{"compound": "OH-terminated α-cristobalite SiO2(101) bearing 4.9 single Si–OH groups per square nanometer", "system": "O atom (in C6H19GaHfN3O2; bonded to H and Ga; accepting an H bond from O) of the adsorbed product of the step Ga-O-H* + Hf(NMe2)4 → Ga-O-Hf(NMe2)3* + HNMe2 (earlier: GaMe3 binds at O-H and loses Me as CH4, then H2O replaces the grafted group's Me with OH, releasing CH4 (twice)), coverage 0.61 per nm²", "method": "r²SCAN on r²SCAN+rVV10 geometries", "remark": "the product may have lower forms", "ground-state q_Bader(O) [e]": -1.27, "atoms-in-molecules (AIM) charge on O with the core vacancy present and its charge counted [e]": -0.74, "core-hole-induced increase in the adsorbate's Bader electron count (overestimates CT)": 0.16}